Computed values

Compound & System & Theory & Remark & Result \\
\hline
atomic Cl on the Co/Si-terminated CoSi2(110) surface & 1.2 Cl atoms/nm², most stable site & rev-vdW-DF2 & this method missed its lab check on pure metals & adsorption energy of Cl referenced to gaseous HCl minus ½ H$_{2}$, negative if exothermic -1.10 eV \\
F* on Mo(111) & most favorable site, 1.9 F atoms nm⁻² & r2SCAN+rVV10 on rescaled rev-vdW-DF2 geometries & the same calculation in rev-vdW-DF2 missed its lab check on pure metals & adsorption energy of F referenced to gaseous HF minus ½ H$_{2}$, negative if exothermic -1.73 eV \\